Calculations on a Ga vacancy near the SiO$_2$ interface on both polar faces of Al$_{0.25}$Ga$_{0.75}$N (distance into Al$_{0.25}$Ga$_{0.75}$N from interface 1 of 5.8 Å, interface 1 being the metal-polar (0001) face of Al$_{0.25}$Ga$_{0.75}$N against SiO$_2$, neighbours 4 N) with DFT-r2SCAN (remark: one site in one model; not converged with the cell's size; an unsure charge correction; the same calculation in HSE06 missed its lab check) yield a -1/-2 CTL relative to the Al$_{0.25}$Ga$_{0.75}$N VBM of 1.19 eV and a -2/-3 CTL relative to the Al$_{0.25}$Ga$_{0.75}$N VBM of 1.64 eV.
Calculations on an O vacancy with 2 N in place of 2 O beside it near the interface of Al2O3 on Al0.25Ga0.75N(0001) (0.8 Å inside the a-Al$_2$O$_3$ layer, measured from interface 1 with the Ga-face (0001) of Al$_{0.25}$Ga$_{0.75}$N) with HISS (remark: one site in one model; a metastable level in HSE06; the glass itself may hold the carrier; the same calculation in HSE06 missed its lab check) yield a +2/+1 CTL relative to the Al$_{0.25}$Ga$_{0.75}$N VBM of 0.46 eV.
With HISS, we obtain for Se on the N site of a two-Si-coordinated N dangling bond near the interface of Si$_3$N$_4$ on the polar surfaces of Al$_{0.25}$Ga$_{0.75}$N (3.3 Å inside a-Si$_3$N$_4$, from interface 1, the metal face (0001) of Al$_{0.25}$Ga$_{0.75}$N against Si$_3$N$_4$) (remark: one site in one model; includes a wider rearrangement of the stack; the same calculation in HSE06 missed its lab check) a 0/-2 CTL relative to the Al$_{0.25}$Ga$_{0.75}$N VBM of 4.34 eV.
With DFT-HSE06, we obtain for V_Al near the Al$_{0.25}$Ga$_{0.75}$N/GaN(0001) interface, with the Al$_{0.25}$Ga$_{0.75}$N pseudomorphic (d = 3.5 Å into Al$_{0.25}$Ga$_{0.75}$N from interface 2, (000-1) N-face of GaN abutting Al$_{0.25}$Ga$_{0.75}$N, NN: 4 N) (remark: one site in one model; the defect moves or rebonds away from this site; this method missed its lab check) a +3/0 CTL relative to the Al$_{0.25}$Ga$_{0.75}$N VBM of 1.07 eV and a trap depth below the Al$_{0.25}$Ga$_{0.75}$N conduction band edge, +3/0 transition of 2.64 eV.